First-principles data

Formula, Space group, Functional, Remark, Formation energy per atom [eV per atom]
Rb2IrO2F4, C2/m, HSE06, -, -1.8
CaBiO3, R3, LDA, doubtful: it includes the strain energy of another functional's geometry, -2.2
Y3Cu4Si2Ge2, Cm, MS-B86bl, doubtful: it includes the strain energy of another functional's geometry, -0.7
Hf5In2, C2/m, r²SCAN, -, -0.2
NbVMoAl, Ama2, BEEF-vdW, -, -0.2
Sr3NbAl2O9, P-3m1, BLYP, doubtful: it includes the strain energy of another functional's geometry, -3.0
B10N8AsP, C222, r²SCAN, -, -0.7
Sr6SiGeO2, Pmn21, r²SCAN, -, -1.6
Be4FeSi, F-43m, HSE06, -, 0.0
AgAl3AsPTe2, I212121, r²SCAN, -, -0.5
CoNi3Mn4, Im-3m, PET-OMat-S (machine-learned potential), -, -0.1
CsLiHgF6, P312, PET-MAD-S 1.6 (machine-learned potential), -, -2.0
Cr4AgZnTe8, F-43m, PET-OMat-S (machine-learned potential), -, -0.3
PdPS, P213, HSE06, doubtful: it includes the strain energy of another functional's geometry, -0.4
Au5Ag2, C2/c, HSE06, doubtful: it includes the strain energy of another functional's geometry, 0.0
LaAu3, P63/mmc, r2SCAN+SOC, -, -0.7
Sc4Ti2Zn7, R3m, MACE-MPA-0 (machine-learned potential), -, -0.2
BaSrCa4P2Sb2, I4mm, LDA, -, -1.0
RaSr2S3, P-3m1, r2SCAN-L, doubtful: it includes the strain energy of another functional's geometry, -2.3
SrZn2InGa, Imm2, r2SCAN+D4, -, -0.4
Si5Ge3N16, P-1, PBEsol, doubtful: two programs disagree under PBEsol, -0.4
AgCu9, C2/m, PBEsol, -, 0.0
La2Cu2Ga, P4/mbm, r²SCAN, -, -0.3
SrCa2PdAl3Ge2, Amm2, LDA, -, -0.7